At the HSE level, CaAlLaGa [F-43m, #216] (remark: doubtful: it includes the strain energy of another functional's geometry) shows an enthalpy of formation of -0.41 eV atom⁻¹.